tetragonal MgSc₃Pt₂ (space group P4/mmm)
functional: optB88-vdW
calculated E_gap: 0.00 eV

tetragonal PbCaSn₂O₆ (space group P4/mmm)
functional: DFT-HSE06
calculated E_gap: 3.43 eV

orthorhombic Hf₂Zr₂CrN₅ (space group Immm), antiferromagnetic order between adjacent (001) planes
functional: DFT-HSE06
calculated E_gap: 0.00 eV

CuGe4 (space group P3121)
functional: DFT-HSE06
calculated E_gap: 0.00 eV

hexagonal HgO, biaxially strained by -0.75% in the (101̄0) plane
functional: DSH
calculated E_gap: 3.18 eV
measured: unstrained HgO (Pnma): band gap = 2.15 eV (300 K)

tetragonal ordered ScHf₂.₅Zr₀.₅N₄ (space group I4/mmm), pressurized to 4 GPa
functional: DFT-r2SCAN
calculated E_gap: 0.00 eV

BaIr2BAs (space group I4mm), +1.8% shear strain between [110] and [001]
functional: DFT-PBEsol
calculated E_gap: 0.00 eV

HgCdTeSe (space group P4/mmm)
functional: DFT-HSE06
calculated E_gap: 0.00 eV

cubic MnRh₇ (space group Fm3̄m)
functional: DFT-HSE06
calculated E_gap: 0.00 eV

Cs4RbKAs2 (space group P-6m2), on the lattice of Cs4RbKSb2
functional: DFT-HSE06
calculated E_gap: 0.27 eV

hexagonal LaGdNi₄Ga₂ (space group P6̄m2)
functional: DFT-r2SCAN
calculated E_gap: 0.00 eV

monoclinic C₆H₁₄Se₅ (space group C2), pressurized to 3 GPa
functional: HSE12s
calculated E_gap: 3.87 eV